Computed values

crystal & case & theory & rise of the SiO(CH3) (at 5.3 fs) [Å] & rise of the SiO(CH3) (at 10.56 fs) [Å] & rise of the SiO(CH3) (at 16.57 fs) [Å] & rise of the SiO(CH3) (at 24.12 fs) [Å] & rise of the SiO(CH3) (at 31.28 fs) [Å] & rise of the SiO(CH3) (at 40.07 fs) [Å] \\
\hline
tetragonal α-cristobalite SiO$_2$(101) with a surface OCH$_3$ coverage of 4.9 per nm² & recoil ejection of SiO(CH3) from the surface, kick along the outward normal to the group SiO(CH3) as a whole, which has 3 Si-O bonds to the surface and whose Si lies 3.33 Å below the highest atom, 1.63 nm² cell at 0 K, one trajectory after a recoil of 31.68 eV & r2SCAN molecular dynamics & 0.530 & 1.01 & 1.5 & 2.03 & 2.5 & 3.02 \\